First-principles data

RPBE ΔSCF on r²SCAN+rVV10 geometries predicts that a surface Cu atom (bonded to 9 Cu, and to Sn of the adsorbate; 0.1 Å below the adsorbate-free surface's top heavy atom) beside reacted SnBr4 (split into Br2Sn (on Cu) and 2 × Br (on Cu)) on bare Cu(111) (coverage 1.14 per nm²) (remark: its lab check passed, but had no case like this; other products may be lower) has a core-level Cu 2p3/2 binding energy (from the Fermi level, calibrated to one measured line) of 933.02 eV and a core-level Cu 2p3/2 binding-energy shift (relative to the substrate's own line) of 0.21 eV.